{"compound": "Sn2Rh2FeHf2", "space_group": "P-4m2", "method": "DFT (LDA)", "D_calc [g/cc]": 11.77, "decomposition energy (negative if stable) [meV/atom]": 39, "N(EF) [per eV per atom]": 0.54}
{"compound": "Cu2MnTiO6", "space_group": "P-3m1", "method": "r2SCAN+U", "D_calc [g/cc]": 4.36, "decomposition energy (negative if stable) [meV/atom]": 234, "N(EF) [per eV per atom]": 0.38}
{"compound": "Ti4O3N2", "space_group": "C2/m", "method": "DFT (r2SCAN)", "D_calc [g/cc]": 4.91, "decomposition energy (negative if stable) [meV/atom]": 55, "E_coh per atom [eV per atom]": 6.66, "N(EF) [per eV per atom]": 0.32}
{"compound": "Ag3GaSnO5", "space_group": "P31m", "method": "r2SCAN+rVV10", "D_calc [g/cc]": 7.40, "decomposition energy (negative if stable) [meV/atom]": 48, "E_coh per atom [eV per atom]": 4.20}
{"compound": "LiO3", "space_group": "P42nm", "method": "r2SCAN+rVV10", "D_calc [g/cc]": 2.07, "decomposition energy (negative if stable) [meV/atom]": 179, "E_coh per atom [eV per atom]": 3.15}
{"compound": "Co2Nb", "space_group": "I4/mmm", "method": "r2SCAN+D3", "D_calc [g/cc]": 8.80, "decomposition energy (negative if stable) [meV/atom]": 46, "N(EF) [per eV per atom]": 0.58}
{"compound": "MnFeIn2O6", "space_group": "P31m", "method": "r2SCAN+U", "D_calc [g/cc]": 6.19, "decomposition energy (negative if stable) [meV/atom]": 11}
{"compound": "ZnSn2Sb2", "space_group": "P3m1", "method": "r2SCAN+rVV10", "D_calc [g/cc]": 6.23, "decomposition energy (negative if stable) [meV/atom]": 130, "E_coh per atom [eV per atom]": 2.78, "N(EF) [per eV per atom]": 0.21}
{"compound": "Sc3AsO6", "space_group": "Pbca", "method": "r2SCAN+rVV10", "D_calc [g/cc]": 4.12, "decomposition energy (negative if stable) [meV/atom]": 113, "E_coh per atom [eV per atom]": 6.43}
{"compound": "ZrPdF8", "space_group": "P21", "method": "r2SCAN+rVV10", "D_calc [g/cc]": 3.93, "decomposition energy (negative if stable) [meV/atom]": 106, "E_coh per atom [eV per atom]": 4.38}
{"compound": "BeCN2", "space_group": "Cc", "method": "DFT (r2SCAN)", "D_calc [g/cc]": 2.77, "decomposition energy (negative if stable) [meV/atom]": 53, "E_coh per atom [eV per atom]": 5.79}
{"compound": "SnBiGeO5", "space_group": "C2/c", "method": "DFT (r2SCAN)", "D_calc [g/cc]": 6.86, "decomposition energy (negative if stable) [meV/atom]": 64, "E_coh per atom [eV per atom]": 4.57}